Computed values

Crystal  System  Theory  Remark  Result
interstitial H near the SiO2/Si0.75Ge0.25(001) interface, with Si0.75Ge0.25 strained to match Si  1.9 Å into the amorphous SiO2 from interface 2, bonded to 1 O at charge +1, bonded to 1 Si at charge -1, Fermi level at the VBM of Si0.75Ge0.25, against H2 molecules  HSE  one site in one model; a lower state of another sort isn't counted; its depth differs with its charge; not checked against measurements  formation energy (charge -1) 2.00 eV
cyclo[C(CH2CH3)(SiI2)CHCHCHCH] adsorbed on Ni/Si-terminated NiSi(010) (axes b < a < c)  -  rev-vdW-DF2  this method missed its lab check; some starts fell apart, so it may be short-lived  formation energy (against CH4(g), SiH4(g), HI(g) and H2(g)) 2.40 eV